Simulation summary

Crystal & Symmetry & Functional & B$_0$ [GPa] \\
\hline
Ni7VO16 & P-3m1 & r2SCAN+U+rVV10 & 82 \\